Computed values

trigonal Cd4Mg2S5Te [P3m1] by PBE -> second-order elastic constant C13 32.64 GPa, second-order elastic constant C33 83.92 GPa, second-order elastic constant C44 14.04 GPa, Poisson's ratio (Voigt–Reuss–Hill average) 0.346, longitudinal wave velocity of the polycrystalline aggregate 4.193 km s⁻¹, transverse wave speed cT in a polycrystalline solid 2.034 km s⁻¹
molybdenum disulfide, 2D form, +4.5% biaxial strain in its plane by LDA -> average nearest-neighbor distance ⟨dNN⟩ 2.408 Å, distance between the outermost atomic planes 3.011 Å, d_min(Mo–first shell) 2.408 Å, maximum distance from Mo to its first-shell neighbors 2.408 Å